Computed values

Q: What does r2SCAN+rVV10 give for the removal of one surface atom as GeI(g) on Si0.5Ge0.5(100)-(2×1) with one H per dimer atom, after substituting I for 6.5 H per nm² (surface unit cell of 1.23 nm²) (remark: not checked against measurements; an upper bound; one random arrangement of the alloy)?
A: The removal energy of the most easily removed site found, with surface species providing any ligands is 4.98 eV.

Q: What does r2SCAN+rVV10 give for the removal of one surface atom as SiBr2(g) on clean p(2×2)-reconstructed Si(100) surface with asymmetric (buckled) dimers after uptake of 3.4 Br atoms/nm² (surface unit cell of 1.18 nm²) (remark: not checked against measurements; an upper bound)?
A: The removal energy of the most easily removed site found, with surface species providing any ligands is 5.56 eV.

Q: What does HSE06//r2SCAN+rVV10 give for the removal of one surface atom as H2O(g) on initially bare a-HfO2 with 7.5 HBr adsorbed per nm² (surface unit cell of 1.20 nm²) (remark: not checked against measurements; a rebuilt layer, which a real surface needn't reach; an upper bound; one patch of a glass that a learned potential made)?
A: The removal energy of the most easily removed site found, with surface species providing any ligands is 1.10 eV.

Q: What does rev-vdW-DF2//r2SCAN+rVV10 give for the removal of one surface atom as GaF3(g) on initially bare a-InGaZnO4 with 6.0 HF adsorbed per nm² (surface unit cell of 1.16 nm²) (remark: not checked against measurements; a rebuilt layer, which a real surface needn't reach; an upper bound; one patch of a glass that a learned potential made)?
A: The removal energy of the most easily removed site found, with surface species providing any ligands is 3.84 eV.

Q: What does rev-vdW-DF2//r2SCAN+rVV10 give for the removal of one surface atom as Ru(g) on Ru(0001), with a quarter layer of O in hcp hollows (2×2) (1.01 nm² cell) (remark: not checked against measurements; an upper bound)?
A: The removal energy of the most easily removed site found, with surface species providing any ligands is 8.07 eV.

Task: estimate the rev-vdW-DF2//r2SCAN+rVV10 result for the removal of one surface atom as NH3(g) on GaN(0001) with every outermost Ga singly capped (OH:H2O = 3:1), after adsorptive uptake of 1.0 HCl nm⁻² (surface unit cell of 1.05 nm²) (remark: not checked against measurements; an upper bound; the polar slab has an unscreened field; the starting surface has a lower form).
Answer: removal energy of the most easily removed site found, with surface species providing any ligands 1.26 eV

Task: estimate the HSE06//r2SCAN+rVV10 result for the removal of one surface atom as NH3(g) on HBr/AlN(10-10) (6.5 molecules nm⁻² adsorbed on the clean surface) (surface unit cell of 0.93 nm²) (remark: not checked against measurements; an upper bound).
Answer: removal energy of the most easily removed site found, with surface species providing any ligands 3.64 eV

Task: estimate the HSE06//r2SCAN+rVV10 result for the removal of one surface atom as SiCl4(g) on initially bare α-quartz SiO2(0001), closed by siloxane bridges, after replacing 7.0 O per nm² by 2 Cl each (1.44 nm² cell) (remark: not checked against measurements; a rebuilt layer, which a real surface needn't reach; an upper bound).
Answer: removal energy of the most easily removed site found, with surface species providing any ligands 3.12 eV

Q: What does RPBE//r2SCAN+rVV10 give for the removal of one surface atom as PdCl2(g) on Cl-covered Pd(110) at a coverage of 7.0 Cl atoms/nm², starting from the clean surface (surface unit cell of 0.86 nm²) (remark: not checked against measurements; an upper bound; its electronic state is in doubt; r2SCAN+rVV10's magnetism here may be an artefact)?
A: The removal energy of the most easily removed site found, with surface species providing any ligands is 2.08 eV.

Q: What does HSE06//r2SCAN+rVV10 give for the removal of one surface atom as GeBr3(g) on clean p(2×2)-reconstructed Ge(100) surface with asymmetric (buckled) dimers after uptake of 9.4 Br atoms/nm² (surface unit cell of 1.28 nm²) (remark: not checked against measurements; a rebuilt layer, which a real surface needn't reach; an upper bound)?
A: The removal energy of the most easily removed site found, with surface species providing any ligands is 1.25 eV.

Q: What does HSE06//r2SCAN+rVV10 give for the removal of one surface atom as H2O(g) on hydroxylated rutile SnO2(110), with 4.7 terminal OH and 4.7 bridging OH per nm², after adsorbing 6.2 HCl per nm² (1.29 nm² cell) (remark: not checked against measurements; an upper bound; sensitive to the slab's thickness)?
A: The removal energy of the most easily removed site found, with surface species providing any ligands is 0.93 eV.

Task: estimate the r2SCAN+rVV10 result for the removal of one surface atom as CH4(g) on 4H-SiC(0001), with one H on each top Si atom, after adsorbing 2.0 H per nm² (0.98 nm² cell) (remark: not checked against measurements; a rebuilt layer, which a real surface needn't reach; an upper bound; on the hexagonally stacked one of this polytype's two terraces).
Answer: removal energy of the most easily removed site found, with surface species providing any ligands 3.34 eV

Task: estimate the RPBE//r2SCAN+rVV10 result for the removal of one surface atom as CuO(g) on initially bare Cu(111), after adsorbing 6.1 O per nm² (0.66 nm² cell) (remark: not checked against measurements; an upper bound).
Answer: removal energy of the most easily removed site found, with surface species providing any ligands 4.10 eV

Q: What does RPBE//r2SCAN+rVV10 give for the removal of one surface atom as TiBr4(g) on pristine rutile TiO2(110) after adsorption of 7.8 HBr/nm² (surface unit cell of 1.15 nm²) (remark: not checked against measurements; an upper bound; sensitive to the slab's thickness)?
A: The removal energy of the most easily removed site found, with surface species providing any ligands is -0.32 eV.

Task: estimate the r2SCAN+rVV10 result for the removal of one surface atom as TiCl3(g) on TiN(100) + 16.8 Cl/nm² (adsorbed on the bare surface) (surface unit cell of 0.71 nm²) (remark: not checked against measurements; a rebuilt layer, which a real surface needn't reach; an upper bound; the slab may be too thin).
Answer: removal energy of the most easily removed site found, with surface species providing any ligands 1.86 eV

Task: estimate the r2SCAN+rVV10 result for the removal of one surface atom as Ni(g) on NiAl(110) + 13.0 I/nm² (adsorbed on the bare surface) (surface unit cell of 0.92 nm²) (remark: not checked against measurements; a rebuilt layer, which a real surface needn't reach; an upper bound).
Answer: removal energy of the most easily removed site found, with surface species providing any ligands 3.72 eV